formula  space group  case  functional  remark  result
Ta₂Co₃Si  P6₃/mmc, No. 194  -  r²SCAN+rVV10  doubtful: it includes the strain energy of another functional's geometry  ΔHf -0.42 eV/atom
Mg2PdZn5  I4/mmm  -  r²SCAN+SOC  -  mean density of states in a window of roughly ±0.4 eV centred on EF 0.299 states/eV per atom
Zr₂Ti₅N₇  I4/mmm, No. 139  tungsten on the titanium site (WTi) (site 3 of 3), 10% W doping  DFT (r2SCAN)  -  a-axis lattice constant 3.093 Å; c 30.34 Å; ⟨d⟩ from the doped site to its 6 NNs 2.169 Å; volumetric strain based on volume per atom 0.299 %
Mo3N2  C2/c  -  r²SCAN+SOC  -  mean density of states in a window of roughly ±0.4 eV centred on EF 0.557 states/eV per atom